We ran DFT-r2SCAN on oxygen vacancy near the a-Y₂O₃/a-SiO₂ interface (at a depth of 0.2 Å in amorphous SiO₂ from interface 1, with 2 Si and 1 Y nearest neighbors, EF = E_VBM of a-Y₂O₃, relative to molecular O₂) (remark: one site in one model; not converged with the cell's size; not checked against measurements) and found that its E^f (q = +2) is 4.36 eV.
We ran r2SCAN+rVV10//rev-vdW-DF2 on the reaction Cu(dmap)2* + H* → Cu(dmap)* + Hdmap* on Al/Cu-terminated η2-CuAl(001) (axes b < c < a) (Hdmap: 1-dimethylamino-2-propanol, dmap: 1-dimethylamino-2-propoxide) (remark: the same calculation in rev-vdW-DF2 missed its lab check) and found that its barrier height from the separately adsorbed reactants is 2.01 eV.